Computed values

| Crystal | Space group | Functional | Strongest infrared line [cm-1] | Strongest infrared line's intensity [km/mol] | Total infrared intensity [km/mol] | Highest polar longitudinal frequency [cm-1] |
|---|---|---|---|---|---|---|
| CaNb2F12 | C2 | r2SCAN+rVV10 and r2SCAN | 560 | 1154 | 4992 | 755 |
| BaAsSe3 | P21/c | r2SCAN+rVV10 and r2SCAN | 305 | 103 | 557 | 324 |
| monoclinic Mg2CdSe3 | Cc | r2SCAN+rVV10 and r2SCAN | 282 | 355 | 1434 | 327 |
| tetragonal tritin tetroxide (Sn3O4) | P42/mbc | r2SCAN meta-GGA | 431 | 1749 | 5837 | 603 |
| monoclinic K2BeO2 | P21/c | r2SCAN meta-GGA | 1040 | 685 | 2052 | 1124 |
| Sr2Fe2O5 | Ima2 | r2SCAN+U and HSE06 | 302 | 917 | 7732 | 715 |
| monoclinic copper chromium selenophosphate (CuCrP2Se6) | C2 | r2SCAN+rVV10 and PBEsol+U | 433 | 375 | 1232 | 490 |
| rhombohedral MgAl2TiO6 | R3 | r2SCAN meta-GGA | 528 | 2745 | 9776 | 839 |
| tetragonal CH5B9Br5Cs | P4/nmm | r2SCAN+rVV10 and r2SCAN | 996 | 433 | 1856 | 3254 |
| tetragonal Ca5Bi3F | I4/mcm | r2SCAN+rVV10 and r2SCAN | 124 | 1035 | 3364 | 314 |
| BaLa2In2O7 | P42/mnm | r2SCAN meta-GGA | 260 | 1609 | 9714 | 667 |
| trigonal RbAg3Cd(CN)6 | P312 | r2SCAN meta-GGA | 2209 | 735 | 2035 | 2218 |
| triclinic La2SiO4(CN2) | P-1 | r2SCAN meta-GGA | 2035 | 4187 | 10386 | 2121 |
| tetragonal AgAl5Se8 | P-42m | r2SCAN+rVV10 and r2SCAN | 362 | 1809 | 4416 | 430 |
| CsCl-type thallium iodide | - | r2SCAN+rVV10 and r2SCAN | 35 | 184 | 184 | 88 |
| monoclinic La2ScVO6 | P21/c | r2SCAN+U and HSE06 | 335 | 1445 | 10925 | 689 |
| rhombohedral HfNb(PO4)3 | R3c | r2SCAN meta-GGA | 907 | 6333 | 25335 | 1269 |
| WSe2 | P63mc | r2SCAN+rVV10 and r2SCAN | 248 | 25.4 | 28.7 | 311 |
| triclinic SrBi5O9 | P1 | r2SCAN+rVV10 and HSE06 | 549 | 1486 | 13362 | 673 |
| BaLa2In2S7 | Pbam | r2SCAN meta-GGA | 184 | 934 | 5499 | 341 |
| monoclinic ScOF | P21/c | r2SCAN meta-GGA | 391 | 726 | 2249 | 733 |
| tetragonal PZT 50/50 (Pb2ZrTiO6) | P4mm | r2SCAN meta-GGA | 221 | 4676 | 14188 | 809 |
| rhombohedral AgBi2SbS6 | R3 | r2SCAN+rVV10 and r2SCAN | 189 | 1706 | 6319 | 321 |
| tetragonal Sr2CaBiN | P4/mmm | r2SCAN+rVV10 and r2SCAN | 277 | 3095 | 5032 | 370 |
| sarcopside ferrous phosphate | - | r2SCAN+U and HSE06 | 1045 | 1796 | 8313 | 1148 |
| monoclinic zinc orthoborate | - | r2SCAN meta-GGA | 1247 | 2133 | 7594 | 1406 |
| tugtupite (Na4BeAlSi4O12Cl) | - | r2SCAN meta-GGA | 974 | 4101 | 13588 | 1135 |
| monoclinic Ag2ZnF8 | P21/c | r2SCAN meta-GGA | 549 | 872 | 2199 | 625 |
| triclinic ZnVF6 | P-1 | r2SCAN+U and HSE06 | 573 | 934 | 3511 | 737 |
| LiH2AsO4 | Pna21 | r2SCAN meta-GGA | 2598 | 3006 | 10561 | 2884 |
| monoclinic NiMnP2O7 | C2 | r2SCAN+U and HSE06 | 1063 | 1758 | 8475 | 1219 |
| Ba4Se3S | R-3m | r2SCAN+rVV10 and r2SCAN | 112 | 720 | 1893 | 234 |